{"compound": "CoIn₈ (101̄0)", "space_group": "No. 189", "system": "13.5 Å thin film", "method": "PET-OMat-S (machine-learned potential)", "surface energy σ [J m⁻²]": 0.34}
{"compound": "YPtAu₂", "space_group": "No. 139", "method": "SOGGA", "remark": "doubtful: it includes the strain energy of another functional's geometry", "formation energy from the elements [eV atom⁻¹]": -0.74}
{"compound": "ScZrPd6", "space_group": "P4/mmm", "system": "Ti substituting for Zr, 1 in 4", "method": "PBEsol", "substitutional energy [eV]": 0.83}
{"compound": "ScBr₃", "system": "point defect Te(Br) in a sheet, on 1 of 24 sublattice sites", "method": "PBEsol", "conduction band minimum below the vacuum level [eV]": 5.70}